According to rVV10, Mo₂WSTe₂Se₃ (Cm) has a m_h* (harmonic average over directions) of 1.077 m0, a G_VRH of 27.67 GPa, an aggregate Young's modulus Y (VRH) of 69.01 GPa, a Γ-point frequency of the computational cell's topmost phonon branch of 360.1 1/cm, an energy relative to the composition-weighted average of WMo₂SSe₅ and WMo₂STe₅ in their Cm forms of 1.987 meV/atom and a Poisson's ratio (Hill) of 0.247.
According to PBEsol, ordered In₀.₅Ga₀.₅AsO₄ (C2) (remark: doubtful) has a m_h* (harmonic average over directions) of 4.124 m0.
According to LDA, ordered BiScS₀.₅Te₂.₅ (R3m) has a m_h* (harmonic average over directions) of 0.338 m0.
According to LDA, ordered CsNa₁.₅Li₀.₅As (Pm) has a m_h* (harmonic average over directions) of 0.949 m0.
According to optB86b-vdW, ZnRb₂GeTe₄ (I4̄2m) has a m_h* (harmonic average over directions) of 0.670 m0.
At the optB88-vdW level, IrPbCsH₆ (P3m1) shows a m_h* (harmonic average over directions) of 3.595 m0.
At the LDA level, PtCa₂O₄ (Cmmm) (remark: doubtful) shows a m_h* (harmonic average over directions) of 1.658 m0.
At the PBEsol level, TlLi₂AsBr₆ (R3̄) shows a m_h* (harmonic average over directions) of 0.531 m0, a G_VRH of 8.77 GPa, an aggregate Young's modulus Y (VRH) of 22.21 GPa, an elastic stiffness constant C11 of 34.27 GPa and an elastic stiffness constant C12 of 10.49 GPa.
At the rMS-RPBEl level, ordered AuAlSe₁.₅S₀.₅ (P1) shows a m_h* (harmonic average over directions) of 0.440 m0 and an energy relative to the composition-weighted average of AuAlS₂ and AuAlSe₂ in their C2/c forms of 8.481 meV/atom.
At the r²SCAN+D3(BJ) level, Rb2CdO2 (Ibam) (remark: doubtful) shows a m_h* (harmonic average over directions) of 3.046 m0.
According to r²SCAN+D3(BJ)-ATM, InCd₂KTeSe₃ (Cm) has a m_h* (harmonic average over directions) of 0.388 m0.
According to r2SCAN, Al₂Cd₂CaSe₆ (P1) has a m_h* (harmonic average over directions) of 1.270 m0.
At the TPSS level, Ge₄RuP₄ (P1) shows a m_h* (harmonic average over directions) of 1.159 m0.
At the MVS level, ordered Mg₀.₈₇₅Hg₀.₁₂₅O (Pmmm) (remark: doubtful) shows a m_h* (harmonic average over directions) of 0.937 m0.
At the mBJ level, Ga4SnAs2Se (I-42m) (remark: doubtful) shows a m_h* (harmonic average over directions) of 0.211 m0.
At the PBEsol+D3 level, ordered CsBa₀.₅Sr₀.₅Cl₃ (P4/m) (remark: doubtful) shows a m_h* (harmonic average over directions) of 1.614 m0.
According to LDA, Mg4CdTe5 (R3m) has a m_h* (harmonic average over directions) of 0.334 m0.
According to r2SCAN, ordered ZnSe₀.₂₅S₀.₅Te₀.₂₅ (I4̄) has a m_h* (harmonic average over directions) of 0.386 m0, a Γ-point frequency of the computational cell's topmost phonon branch of 302.3 1/cm and an energy relative to the composition-weighted average of Zn₄Se₃Te and Zn₄S₃Te in their I4̄2m forms of -1.346 meV/atom.
At the r2SCAN level, PbSn₂O₆ (Cm) shows a m_h* (harmonic average over directions) of 2.452 m0, a Γ-point frequency of the computational cell's topmost phonon branch of 734.1 1/cm and an energy relative to the composition-weighted average of PbO₂ and SnO₂ in their C2/m forms of 9.107 meV/atom.
At the MS2 level, LiInSe2 (I41/amd) (remark: doubtful) shows a m_h* (harmonic average over directions) of 0.562 m0.
According to BEEF-vdW, In₂S₂Se (Imm2) (remark: doubtful: the gap is so narrow that the bands may be inverted) has a m_h* (harmonic average over directions) of 1.110 m0.
At the r2SCAN level, CdCu₂GeTeSSe₂ (Cm) (remark: doubtful: the gap is so narrow that the bands may be inverted) shows a m_h* (harmonic average over directions) of 0.162 m0.
At the HSE06 level, ScNa₃O₃ (Pm3̄m) (remark: doubtful) shows a m_h* (harmonic average over directions) of 0.787 m0.
According to rev-vdW-DF2, Na₂SrSiS₃Se (Cm) has a m_h* (harmonic average over directions) of 1.118 m0.